DFT results

Within HSE06, Ag_Cd in greenockite (CdS) (remark: this charge state isn't settled) is found to have a distance from the Ag atom to its nearest neighbour, S (charge +1) of 2.39 Å and a displacement of the Ag atom from the lattice site (charge +1) of 0.82 Å.